Formula	System	Theory	Remark	Result
amorphous TiSi2O6	one HCl molecule, at one cell's bottleneck, in a ring of 2 Ti, 4 Si and 6 O atoms, centred 1.8 Å from the nearest atom of the undisturbed glass, closest contact H to O 2.14 Å	PBE0-D3(BJ) on r2SCAN+rVV10 geometries	not checked against measurements; a learned potential made the glass; for the intact gas, which may also react with the glass	gas permeation barrier, taken as the maximum insertion energy along the easiest path through the glass with respect to the free gas 1.47 eV
a-HfAl2O5	one N2 molecule, at one cell's bottleneck, in a ring of 3 Al, 1 Hf and 4 O atoms, centred 1.99 Å from the nearest atom of the undisturbed glass, closest contact N to O 2.11 Å	r2SCAN+rVV10	not checked against measurements; a learned potential made the glass; bonds of the glass change; for the intact gas, which may also react with the glass; the gas is partly an ion, which semilocal DFT favours; a lower path may be missing	gas permeation barrier, taken as the maximum insertion energy along the easiest path through the glass with respect to the free gas 4.63 eV; diffusion energy barrier ΔE_diff (top of the easiest pathway through the glass, with the lowest-energy site as zero) 3.89 eV; zero-point energy correction to the permeation barrier 0.08 eV
a-As2Se3	one CH4 molecule, single-cell bottleneck, center-to-nearest-atom distance 1.76 Å in the pristine glass, closest approach 2.49 Å between H and As	r2SCAN+rVV10	not checked against measurements; a learned potential made the glass; one of the path's saddles is unconfirmed, so the barrier may be too low; a lower path may be missing	gas permeation barrier, taken as the maximum insertion energy along the easiest path through the glass with respect to the free gas 1.08 eV; diffusion energy barrier ΔE_diff (top of the easiest pathway through the glass, with the lowest-energy site as zero) 1.13 eV; zero-point energy correction to the permeation barrier 0.07 eV